First-principles data

Q: What does PBEsol+DMFT give for orthorhombic TlNi₅ (space group Cmmm, no. 65)?
A: The long-time d-shell moment in the paramagnet (maximum over sites) is 0.261 Bohr magnetons, the max. d-shell μ_inst is 1.023 Bohr magnetons and the quasiparticle mass enhancement factor m*/mb is 2.125.

Task: estimate the PBEsol+DMFT result for tetragonal AlCoCaSi₂ (space group I4̄m2, no. 119).
Answer: long-time d-shell moment in the paramagnet (maximum over sites) 0.251 Bohr magnetons, max. d-shell μ_inst 1.370 Bohr magnetons and quasiparticle mass enhancement factor m*/mb 1.334

Task: estimate the PBEsol+DMFT result for cubic RhZrAs (space group F4̄3m, no. 216).
Answer: long-time d-shell moment in the paramagnet (maximum over sites) 0.013 Bohr magnetons and max. d-shell μ_inst 1.192 Bohr magnetons

Q: What does PBEsol+DMFT give for tetragonal ruthenium sesquisilicide (space group I4/mmm, no. 139)?
A: The long-time d-shell moment in the paramagnet (maximum over sites) is 0.243 Bohr magnetons, the max. d-shell μ_inst is 1.438 Bohr magnetons and the quasiparticle mass enhancement factor m*/mb is 1.331.

Q: What does PBEsol+DMFT give for cubic Ru₃ZrC (space group Pm3̄m, no. 221)?
A: The long-time d-shell moment in the paramagnet (maximum over sites) is 0.069 Bohr magnetons, the max. d-shell μ_inst is 1.526 Bohr magnetons and the quasiparticle mass enhancement factor m*/mb is 1.176.

Q: What does PBEsol+DMFT give for rhombohedral chromium diboride (space group R3̄m, no. 166)?
A: The long-time d-shell moment in the paramagnet (maximum over sites) is 0.162 Bohr magnetons, the max. d-shell μ_inst is 1.859 Bohr magnetons and the quasiparticle mass enhancement factor m*/mb is 1.208.

Task: estimate the PBEsol+DMFT result for cubic niobium monoxide (space group Pm3̄m, no. 221) (biaxially strained by +3% in the (110) plane).
Answer: long-time d-shell moment in the paramagnet (maximum over sites) 0.161 Bohr magnetons, max. d-shell μ_inst 1.594 Bohr magnetons and quasiparticle mass enhancement factor m*/mb 1.155

Task: estimate the PBEsol+DMFT result for orthorhombic TiLaNO₂ (space group I2₁2₁2₁, no. 24).
Answer: long-time d-shell moment in the paramagnet (maximum over sites) 0.000 Bohr magnetons and max. d-shell μ_inst 1.262 Bohr magnetons

Task: estimate the PBEsol+DMFT result for Zr2PtPdAl2 (space group P-6m2).
Answer: long-time d-shell moment in the paramagnet (maximum over sites) 0.000 Bohr magnetons, max. d-shell μ_inst 0.770 Bohr magnetons and quasiparticle mass enhancement factor m*/mb 1.003